With r²SCAN, we obtain for Zn2SnO4 (P4122), with 25% of Sn replaced by Si (3.1 × 10^21 cm^-3) (periodic array of neutral dopants, at the undoped r2SCAN lattice, no spin-orbit coupling) (remark: not checked against measurements) a doped-to-undoped conduction band velocity ratio at the filling level for one electron per dopant, corrected for supercell band folding of 0.99, a conduction-band unfolding weight at the nominal Fermi energy for one electron per impurity of 92 %, a Si contribution to the conduction band at the energy reached by filling it with one electron per dopant of 1.2 % and a pre-doping CB weight on the replaced atom at E_F for 1 e⁻ per dopant of 5.5 %.
With PBEsol on HSE06 geometries, we obtain for Ti-site Os in tetragonal SrTiO3 (charge 0, spin 1, about C1 symmetry, nucleus: O with 1 Ti at 1.93 Å, 1 Os at 2.00 Å and 4 Sr at 2.72 to 2.81 Å, 2.0 Å from the atom with the most spin) (remark: some of the distortion may be the host's own) a ¹⁷O isotropic hyperfine coupling constant of 0.20 MHz, an A_dip(¹⁷O) (A∥ = A_iso + 2A_dip) of -3.26 MHz, a ¹⁷O nuclear quadrupole coupling e²Qq/h of -3.63 MHz and an atomic spin population (Voronoi partitioning) of 0.058 electrons.
With r²SCAN, we obtain for a F interstitial in Ni2Al3 (space group No. 164) (most stable site, F next to 2 Al, host Ni displaced off the lattice sites, F taken from F2 gas) (remark: not checked against measurements) a solution energy without ZPE correction of -2.60 eV and a solution energy E_sol including zero-point energy of -2.58 eV.
Calculations on an ordered monolayer of the carboxylic acid C12H25NO2 (R-COOH → RCOO* + H*, R = 11-aminoundecyl, H* on a surface anion) on clean rutile SnO2 (110) surface with BEEF-vdW on rev-vdW-DF2 geometries (remark: not checked against measurements; sensitive to the slab's thickness; a small difference, which magnifies errors; at one density or more, not every molecule is bonded to the surface; at one density or more, protons moved, so the layer isn't quite the equation's product) yield a ΔE per added molecule (3.11 → 4.66 molecules/nm², ΔE < 0 favorable) of -1.1 eV.
With HSE06-D3(BJ)//r2SCAN+rVV10 with a ωB97M-V cluster correction, we obtain for the etch step (*Ge)2GeI2 + I(g) → (*Ge)GeI3 + *Ge• (I• breaking the Ge-Ge back bond; once the site has reacted with 1 HI) on Ge(111):H with one H per top Ge (1.25 nm² cell) (remark: not checked against measurements; without the halogen atom's spin-orbit coupling) an adsorption energy of the unreacted molecule (negative = exothermic) of -0.55 eV.
With r2SCAN+rVV10, we obtain for a surface Ru atom (bonded to 9 Ru, and to N of the adsorbate; 1.2 Å below the adsorbate-free surface's top heavy atom) beside intact adsorbed (3-aminopropyl)triethoxysilane on Ru(0001), with a quarter layer of O in hcp hollows (2×2) (coverage 0.57 per nm²) a smallest bonded Ru–Ru distance of 2.60 Å, a longest Ru–Ru bond length of 2.72 Å and a bond length between surface Ru and adsorbate N of 2.25 Å.
With PBEsol on r2SCAN geometries, we obtain for vacancy-mediated migration of Ca in Cu (space group No. 225) (on Cu's site, paired with a vacancy of Cu) (remark: the same calculation in r2SCAN missed its lab check on differences between solutes) an activation energy for diffusion including vacancy formation, thermal equilibrium vacancies of 1.46 eV and an E_a for diffusion at constant c_v of 0.21 eV.
Calculations on an O atom (bonded to 1 In and 2 Ga; 2.39 Å from the defect) at an O vacancy (charge +2; the missing O was bonded to 1 In and 2 Ga; nearest metals Ga at 1.7 Å, In at 2.3 Å, Ga at 2.9 Å, Ga at 3.0 Å and In at 3.5 Å) in In-Ga-Zn oxide (amorphous, 3:2:1 metal atomic ratio) with HSE06 on r2SCAN geometries (remark: such values missed their lab check; a learned potential made the glass) yield a ¹⁷O quadrupole coupling constant (C_Q) of 5.19 MHz.